Computed values

r2SCAN on r2SCAN+rVV10 geometries predicts that the adsorbed product of the step O-H* + O-NbF4* → (O)2NbF3* + HF (earlier: NbF5 monomer binds at O-H and loses F as HF) on amorphous SiO2 with 4.1 OH per nm² (coverage 0.69 per nm²) (remark: one small patch, and a learned potential made the glass; the surface is metastable, as it has a lower form; the product may have lower forms) has a vacuum-level shift upon adsorption (vs. the adsorbate-free surface) of 0.10 eV.
BEEF-vdW on rev-vdW-DF2 geometries predicts that an ordered monolayer of the thiol C8H18S (R-SH → RS* + ½ H2, R = octyl) on bare Cu(110) (4.46 molecules per nm², 2 per cell) (remark: this kind of calculation missed its lab check; without the metal adatoms that real thiolates bind; such changes were mostly too negative; a thicker slab binds a little more weakly) has a work function change upon coating of -0.49 eV.
HSE06-D3(BJ)//r2SCAN+rVV10 with a ωB97M-V cluster correction predicts that the etch step (*Si)2(*SiH)Si• + HCl(g) → (*Si)2(*SiH)SiCl + H(g) (the dangling bond taking Cl from HCl) on (2×1) Si(100) with one hydrogen atom chemisorbed on each atom of the surface dimers (lateral cell size: 1.18 nm²) (remark: r2SCAN+rVV10 missed its lab check on barriers; semilocal DFT tends to lower or remove radicals' barriers) has an activation energy from the adsorbed state of 0.97 eV, an E(TS) − E(separated reactants) of 0.80 eV, a ΔE‡_rev (adsorbed products → TS) of 0.53 eV and an overall activation energy (maximum energy rise from any state to any later state, desorption included) of 0.97 eV.
DFT-r2SCAN predicts that Sb on Hf's site in HfN (space group Fm-3m) (rich limits set by the pure elements or spontaneous vacancies, ignoring other compounds) (remark: not checked against measurements) has a heat of solution of bulk antimony at the Hf-rich limit of 7.26 eV and a heat of solution of bulk antimony at the N-rich limit of 6.37 eV.
r2SCAN+rVV10 gives the reaction SiCl3* → SiCl2* + Cl* (further dissociation; following Si2Cl6 → SiCl3* + SiCl3*; the grafted Si is bonded to one O of the surface; SiCl3 = trichlorosilyl) on bare α-Al2O3(0001) (1.37 nm² cell) a Bader partial charge of the reacting oxygen atom at the transition state of -1.72 e, a Bader partial charge of the reacting aluminum atom at the transition state of 2.56 e, a Bader partial charge of the reacting silicon atom at the transition state of 3.15 e and a Bader partial charge of the reacting chlorine atom at the transition state of -0.81 e.
LAK on r2SCAN geometries predicts that an O atom (bonded to 2 Ga and 1 Zn; 2.69 Å from the defect) at interstitial H (charge -1; as H on metal; nearest metals Ga at 1.6 Å, Ga at 2.0 Å, Ga at 2.5 Å, Ga at 3.1 Å and Zn at 3.4 Å) in non-crystalline Ga-Zn oxide of metal composition Ga:Zn = 2:1 (remark: such values missed their lab check; a learned potential made the glass; usually not the lowest form at this charge) has a ¹⁷O quadrupolar coupling constant C_Q of 5.15 MHz.
r2SCAN ΔSCF on r2SCAN+rVV10 geometries predicts that a surface Ta atom (bonded to 5 N, and to C of the adsorbate; 0.5 Å below the adsorbate-free surface's top heavy atom) beside reacted CH3F (split into CH3 (on Ta) and F (on Ta)) on structurally distorted (100)-oriented cubic TaN with a bare surface (adsorption density 0.65 nm⁻²) (remark: its lab check passed, but had no case like this; the thin slab distorts; the surface is metastable, as it has a lower form; the slab is probably too thin, so it may be 0.4 eV off; its calibration, in a metal, may not carry over; other products may be lower) has an EB(Ta 4f7/2) (EF = 0, calibrated to one experimental line) of 23.80 eV.
LC-ωPBE-D3(BJ)/SMD//B3LYP-D4 predicts that Ge–Si oxidation by H2O2(aq) in SiGe modeled as the GeH2(SiH3)-SiH3 cluster (microsolvated with 1 extra H2O, 1 mol·L⁻¹ etchant, oxidation in several steps) (remark: this method missed its lab check) has a ΔGRC relative to isolated reactants (T = 25 °C) of 26.5 kJ mol⁻¹, a ΔG_TS1 relative to the sum of the isolated reactants (Si–O bond making, T = 25 °C) of 148.7 kJ mol⁻¹, an intermediate Gibbs free energy w.r.t. reactants at infinite separation (unbroken bond, 25 °C) of 143.3 kJ mol⁻¹, a Gibbs energy of the second transition state relative to the separated reactants (Ge-O forms, Ge-Si breaks and O-O breaks, 25 °C) of 151.7 kJ/mol and a relative free energy of the product complex (PC) at 25 °C, with the sum of the isolated reactants set to zero of -392.8 kJ mol⁻¹.
r2SCAN on HSE06 geometries predicts that Mg on B's site next to N on B's site in h-BN (space group P63/mmc) (at the measured lattice, charge +2, spin 1/2, about C1 symmetry, nucleus: N with 3 B at 1.43 to 1.45 Å, 2.4 Å from the atom with the most spin) has a ¹⁴N nuclear quadrupole coupling constant of 0.27 MHz and a local spin population from Voronoi analysis of 0.047 electrons.
r2SCAN+rVV10 gives the band of the bend of OH bonded to two Hf (the highest in wavenumber of 3 such; one mode per cell) at the reacting site before the step O-H* + O-HfCl3* → (O)2HfCl2* + HCl (earlier: HfCl4 binds at O-H and loses Cl as HCl; one surface proton had also moved) on hydroxylated monoclinic HfO2(001) (bridging OH density 7.6 nm⁻²) (slab model with a cell area of 1.1 nm²) (remark: such values missed their lab check in r2SCAN+rVV10) a vibrational frequency in the harmonic approximation of 1127 1/cm and a harmonic frequency of the deuterated isotopologue (D replacing H) of 814 1/cm.
RPBE at r2SCAN's lattice gives a Cd vacancy neighboring a substitutional F impurity at the Te site in zinc-blende CdTe (space group F-43m, #216) (charge +1, Cs symmetry, local vibrational mode: the 2nd highest of 2 found about its light atoms) (remark: the structure may be metastable in r2SCAN) a harmonic vibrational frequency (64-site supercell, single k-point) of 208 1/cm.
DFT-r2SCAN gives a substitutional La impurity at the Ge site in rutile GeO2 (space group P42/mnm, #136) a Bader charge of the La atom in charge state 0 of 2.17 e and a Bader charge of the La atom in charge state -1 of 2.13 e.
HSE06 ΔSCF on r2SCAN geometries predicts that a substitutional Sr impurity at the Hf site neighboring a substitutional Mg impurity at the Hf site in ZrHfO4 (space group Pc, #7) (polar orthorhombic phase, Hf and Zr in alternate (001) planes, charge 0, atom: Mg with 7 O at 1.99 to 2.49 Å, part of the defect) (remark: such values missed their lab check, which had only other elements; the frozen core may make Mg's shifts 10 to 20% too large) has a Mg 2p core-level shift with respect to Mg_Hf in the -2 charge state of 0.22 eV.
DD-PBE0 on HSE06 geometries predicts that a C-on-Si antisite defect neighboring a substitutional Al impurity at the Si site in 4H-SiC (space group P63mc, #186) (4H polytype, charge 0, spin 1/2, on the quasi-cubic site of Si and the quasi-cubic site of Si, about C1 symmetry, nucleus: C with 1 C at 1.68 Å and 3 Si at 1.93 to 1.94 Å, 2.6 Å from the atom with the most spin) has a ¹³C Fermi contact term a of 21.2 MHz, a dipolar part of the ¹³C hyperfine interaction, (A∥ − A_iso)/2 of 5.83 MHz and a local spin population from Voronoi analysis of 0.052 electrons.
one-shot HSE06 on r2SCAN+rVV10 orbitals and geometries gives a free-standing (110) film of 6 cation layers cut from rutile (P42/mnm) TiO2 (2×1 cell, bare, doped with 1 Sr for Ti and 1 O vacancy per 38 Å² cell, dopants in the second cation layer) (remark: not checked against measurements; one-shot gaps come out too wide in this compound; the k-mesh can miss a band edge) an electron affinity Eea of the film face nearer the dopant atoms of 4.75 eV, an electron affinity of the far surface of 4.41 eV and a calculated electronic band gap (counting any surface states) of 3.95 eV.
r2SCAN+rVV10 gives an N atom (bonded to C and W, and to Ru of the surface) of intact adsorbed W(NtBu)2(NMe2)2 on uncovered (0001) face of ruthenium (adsorption density 0.63 nm⁻²) (remark: partly dissociated, with a bond stretched by over 18%; at best metastable, as a reacted form is lower) an internuclear distance of the nitrogen-carbon bond of 1.47 Å, an internuclear distance of the nitrogen-tungsten bond of 1.90 Å, a d(N–Ru_surf) of 2.06 Å and a vertical distance above the highest heavy atom of the adsorbate-free surface of 2.2 Å.